Calculated properties

Within DFT (r2SCAN), V substituting for Ta in Mg3TaPd4 (P4/mmm) (1 in 4) is found to have an a-axis lattice constant of 2.963 Å, a c lattice constant of 14.31 Å, a ⟨d⟩ from the doped site to its 12 NNs of 2.828 Å and a change in average atomic volume of -0.264 %.
Within DFT (r2SCAN), the point defect Ga_Al (q = 0) (site 4 of 4) in ordered Ga₀.₅Al₀.₅As₀.₁₂₅Sb₀.₈₇₅ (No. 1) (32-atom cell, chemical potentials of the pure elements) is found to have a defect formation enthalpy ΔHf of 0.15 eV.
Within r2SCAN+rVV10, Zr4IrRh2Co (Pm) is found to have a N(E) within ~0.4 eV of EF of 0.608 states/eV per atom and an excess enthalpy over a mechanical mixture of Pm Zr₄Rh₃Co and Pm Zr₄Ir₃Co of -5.481 meV per atom.
Within DFT (r2SCAN), Tl substituting for Ga in chalcopyrite CuGaSe2 (I-42d) (1 in 8) is found to have a substitution energy of 1.30 eV.
Mn₃Fe₄Co (No. 25) was studied in DFT (LDA) (remark: doubtful: it includes the strain energy of another functional's geometry), where its E_f equals -0.10 eV per atom.
Within rev-vdW-DF2, the (112̄0) BaPdZn₂ surface (No. 160) (d_slab = 4.4 Å) (remark: doubtful: it includes the strain energy of another functional's geometry) is found to have a surface energy σ of 0.73 J/m^2.
Co₄Pt₅Ni₄ (No. 87) was studied in MACE-MPA-0 (machine-learned potential), where its Hill shear modulus equals 89.39 GPa, its Young's modulus (Voigt–Reuss–Hill average) equals 236.6 GPa, its elastic stiffness c11 equals 312.0 GPa, its elastic stiffness c12 equals 172.8 GPa, its elastic stiffness c13 equals 186.6 GPa and its elastic stiffness c33 equals 295.8 GPa.
As substituting for Al in B2 CoAl (Pm-3m) (12.5% As) was studied in DFT (r2SCAN), where its a-axis lattice constant equals 2.837 Å, its ⟨d⟩ from the doped site to its 8 NNs equals 2.422 Å and its change in average atomic volume equals 1.655 %.
The point defect V_Zn (q = 0) (site 3 of 4) in Mg₃ScZn₈ (No. 156) (36-atom cell, chemical potentials of the pure elements) was studied in DFT (r2SCAN) (remark: doubtful), where its defect formation enthalpy ΔHf equals 1.05 eV.
Within DFT (PBEsol), the point defect Cl_O in infinite-layer LaNiO₂ (1-in-16 replacement) is found to have a substitution energy of 3.34 eV.
AlB2-type BaGa₂ was studied in DFT (PBEsol), where its N(E) within ~0.4 eV of EF equals 0.617 states/eV per atom.
An atomically thin sheet of ZnMoF₆ (No. 12) (2 monolayers) was studied in DFT (r2SCAN), where its CBM depth below vacuum equals 6.05 eV.
Within DFT (r2SCAN), the point defect Ag_Mg in Ba₂MgAl₇ (No. 115) (1-in-4 replacement) is found to have a substitution energy of -0.06 eV.
Within BLYP, the (1 1 0) MgSc₂Ir surface (No. 225) (d_slab = 7.0 Å) is found to have a N(E) within ~0.2 eV of EF of 1.007 states/eV per atom.
Within DFT (r2SCAN), Ca₂YCu₉ (No. 12) is found to have an a-axis lattice constant of 8.823 Å, a unit cell dimension b of 5.094 Å and a c lattice constant of 8.873 Å.
Within EAM (force field), Pd4Au (Immm) (remark: without LO-TO splitting) is found to have a maximum zone-center phonon frequency (no LO-TO splitting) of 193 1/cm.
A15 V₃Pd was studied in r2SCAN+rVV10, where its N(E) within ~0.4 eV of EF equals 1.248 states/eV per atom.
Within vdW-DF2, the point defect Cl_S (site 3 of 3) in a sheet of indium(III) sulfide (1-in-12 replacement) (remark: doubtful) is found to have a net spin magnetic moment per cell of 0.307 μB and a maximum local spin moment of 0.056 μB.
Y₂AsTe (No. 12) was studied in DFT (r2SCAN), where its N(E) within ~0.4 eV of EF equals 0.365 states/eV per atom.
ordered Ta₀.₅Nb₀.₅Mo (No. 35) was studied in r2SCAN+SOC (remark: doubtful: it includes the strain energy of another functional's geometry), where its E_f equals -0.07 eV per atom.
Cs₂RbMg₁₂As₉ (No. 65) was studied in SCAN (remark: doubtful: it includes the strain energy of another functional's geometry), where its excess enthalpy over a mechanical mixture of P4/mmm CsMg₄As₃ and P4/mmm RbMg₄As₃ equals 0.908 meV per atom.
Within r2SCAN+D3(BJ)-ATM+SOC, potassium dichloroiodate (No. 15) is found to have an E_f of -1.37 eV per atom.
Within DFT (r2SCAN), the point defect Ag_Au in AuNiSb (No. 216) (1-in-8 replacement) is found to have a N(E) within ~0.4 eV of EF of 0.534 states/eV per atom.
VIn4 (Im-3m) was studied in DFT (PBEsol), where its theoretical VBM–CBM gap equals 0.00 eV.
The (100) surface of WTi3Mo2C6 (C2/m) (9.2 Å film) was studied in hybrid DFT (HSE06), where its theoretical VBM–CBM gap equals 0.00 eV.
Be substituting for Zn (site 2 of 3) in 6H-ZnS (P63mc) (1 in 18) was studied in DFT (r2SCAN), where its theoretical largest eigenvalue gap in the neighborhood of the Fermi level equals 2.857 eV and its theoretical ε(lowest unoccupied) − ε(highest occupied) equals 2.857 eV. Experimentally, undoped ZnS (6H, P63mc) has a band gap of 3.84 eV.
The point defect Te_Sb in Rb₂SnSb₂ (No. 15) (1-in-12 replacement) was studied in hybrid DFT (HSE06), where its theoretical largest eigenvalue gap in the neighborhood of the Fermi level equals 0.632 eV, its theoretical ε(lowest unoccupied) − ε(highest occupied) equals 0.338 eV, its net spin magnetic moment per cell equals 1 μB and its maximum local spin moment equals 0.095 μB.
The point defect S_As (site 2 of 2) in ordered InAs₀.₇₅Sb₀.₂₅ (No. 115) (1-in-12 replacement) was studied in r2SCAN+D3(BJ) (remark: doubtful), where its substitution energy equals -0.40 eV.
the (0 1 0) titanium aluminide surface (No. 51) (d_slab = 9.7 Å) was studied in r2SCAN+D3(BJ)-ATM, where its surface energy σ equals 1.87 J/m^2.
Within r2SCAN+SOC, the (1 0 0) Sc₄SbTe₃ surface (No. 139) (d_slab = 8.7 Å) is found to have a N(E) within ~0.2 eV of EF of 0.610 states/eV per atom.
The (110) surface of RaO (Fm-3m) (22.1 Å film) was studied in hybrid DFT (HSE06), where its theoretical smallest direct gap equals 2.347 eV.
The point defect As_Bi in Sc₄BiS₂ (No. 11) (1-in-4 replacement) was studied in DFT (r2SCAN), where its a-axis lattice constant equals 3.818 Å, its unit cell dimension b equals 12.37 Å, its c lattice constant equals 6.351 Å, its ⟨d⟩ from the doped site to its 8 NNs equals 2.931 Å and its change in average atomic volume equals -1.976 %.